Crystal  Space group  System  Functional  Density of states N(E) averaged over approximately EF ± 0.4 eV [states/eV per atom]
NbW3Mo2C3  P3m1  vanadium-on-niobium substitution, 1 in 4  HSE06  0.352